DFT results

When the La-N pair (La_Hf–N_O) in monoclinic HfO2 (charge -1, spin 1/2, on the O site with 4 Hf at a mean 2.20 Å, about C1 symmetry, nucleus: Hf with 6 O at 2.04 to 2.32 Å and 1 N at 2.17 Å, 2.17 Å from the atom with the most spin) is calculated with hybrid DFT (HSE06) (remark: this charge is never the stable one; the isotropic part lacks core polarization), the ¹⁷⁷Hf Fermi contact hyperfine interaction is -19.6 MHz and the dipolar ¹⁷⁷Hf hyperfine coupling constant T (A∥ = a_iso + 2T) is -0.91 MHz.